Simulation summary

rock-salt ZnO (space group Fm-3m), (001) surface, 19.2 Å film
functional: DFT (PBE)
remark: doubtful: it includes the strain energy of another functional's geometry
surface energy: 0.48 J m-2

orthorhombic Ag<sub>3</sub>Sn(100), 9.8 Å thick film
functional: WC
remark: doubtful: it includes the strain energy of another functional's geometry
surface energy: 0.78 J m-2

Ti<sub>2</sub>NbAl<sub>3</sub>(10-10) (space group P-3m1), 15.6 Å thick film
functional: DFT (PBE)
remark: doubtful: it includes the strain energy of another functional's geometry
surface energy: 1.85 J m-2

Ca<sub>2</sub>N(11-20) (space group R-3m), 10.7 Å thick film
functional: PET-OMAD-S (machine-learned potential)
surface energy: 0.74 J m-2

B1 NbC(001), 8.9 Å thick film
functional: DFT (LDA)
remark: doubtful: it includes the strain energy of another functional's geometry
surface energy: 1.86 J m-2
observed: NbC (Fm-3m): mean surface energy = 2.35 J/m²

CuS2 (space group Pa-3), (001) surface, 11.6 Å film
functional: DFT (PBE)
surface energy: 0.16 J m-2

ScAlO<sub>3</sub>(11-20) (space group R3c), 10.1 Å thick film
functional: MACE-MPA-0 (machine-learned potential)
surface energy: 1.42 J m-2

Sn<sub>2</sub>SSe(11-20) (space group R-3m), 4.2 Å thick film
functional: DFT (PBE)
surface energy: 0.10 J m-2

wurtzite MgO(11-20), 9.9 Å thick film
functional: DFT (PBEsol)
remark: doubtful: it includes the strain energy of another functional's geometry
surface energy: 1.47 J m-2
observed: MgO (Fm-3m): mean surface energy = 1 J/m² (298 K)

TaGa<sub>3</sub>(100) (space group I4/mmm), 7.6 Å thick film
functional: DFT (PBEsol)
surface energy: 1.70 J m-2

Fe3CoPdNi (space group Cm), (010) surface, 7.2 Å film
functional: PET-OMat-S (machine-learned potential)
surface energy: 2.17 J m-2

Hf3Ge2 (space group P4/mbm), (100) surface, 14.2 Å film
functional: rVV10
remark: doubtful: it includes the strain energy of another functional's geometry
surface energy: 2.21 J m-2

In<sub>2</sub>O<sub>3</sub>(100) (space group C2/m), 17.4 Å thick film
functional: DFT (PBE)
remark: doubtful: it includes the strain energy of another functional's geometry
surface energy: 0.65 J m-2

AlAs(110), 8.0 Å thick film
functional: DFT (r2SCAN)
surface energy: 0.85 J m-2

NiAl<sub>6</sub>(11-20) (space group R-3m), 4.2 Å thick film
functional: DFT (r2SCAN)
remark: doubtful: it includes the strain energy of another functional's geometry
surface energy: 1.30 J m-2

CoNi<sub>2</sub>Si<sub>6</sub>(001) (space group Immm), 17.1 Å thick film
functional: DFT (r2SCAN)
remark: doubtful: it includes the strain energy of another functional's geometry
surface energy: 1.54 J m-2